CdInAlO4 in R3m, (11-20) surface, 6.7 Å film
functional: GGA-PBEsol
electron affinity: 4.81 eV

orthorhombic cesium lead bromide (010), 4.7 Å thick
functional: HSE06@PBE
electron affinity: 2.35 eV

GaInN$_2$, film with its surfaces parallel to the (11$\bar{2}$0) planes, thickness: approx. 8 Å, indexing: ordered cell, substitution: Sc for outermost In
functional: PW91
electron affinity: 2.79 eV

rock-salt yttrium nitride (110), 6.9 Å thick
functional: GGA-PBE
electron affinity: 1.91 eV

alpha-PbF2 in Pnma, (010) surface, 9.6 Å film
functional: GGA-PBEsol
electron affinity: 1.96 eV

K4HfCS6 in Imm2, (010) surface, 17.0 Å film
functional: HSE06@PBE
electron affinity: 2.52 eV

calcium metavanadate (010) in #12, 5.5 Å thick
functional: GGA-PBEsol
electron affinity: 4.79 eV

monoclinic ZrO2 in P21/c, (010) surface, 10.5 Å film
functional: GGA-PBE
electron affinity: 1.68 eV
measured: ZrO2 (phase not stated): electron affinity 2.4 eV

ZrSiC$_2$ (11$\bar{2}$0) in #160, 9.9 Å thick
functional: revPBE
electron affinity: 2.66 eV

Sn$_3$TiS$_7$Se, freestanding sheet
functional: LDA
electron affinity: 6.26 eV

alpha-germanium (111), slab thickness 9.9 Å, H-passivated
functional: r²SCAN
electron affinity: 3.88 eV

In$_5$P$_2$Sb$_3$ (100) in #44, 8.9 Å thick
functional: LDA
electron affinity: 4.07 eV